Simulation summary

Formula & System & Method & Remark & Electromechanical coupling kt² [%] \\
\hline
gadolinium-doped wurtzite AlN (33.3% of cation sites) & (0001) growth plane, +2% biaxial strain, disorder represented by a single quasi-random Al32Gd16N48 supercell & DFT-PBEsol & the same calculation in r2SCAN+rVV10 missed its lab check & 16.1 \\